We ran revPBE on $\mathrm{Pt_{i}}^{0}$ in CaF2-type PtGa$_2$ (24-atom cell) and found that its DOS within ~0.4 eV of E$_F$ is 0.386 states/eV per atom.

When half-Heusler MgCuSn is calculated with revTPSS, the DOS within ~0.4 eV of E$_F$ is 0.324 states/eV per atom.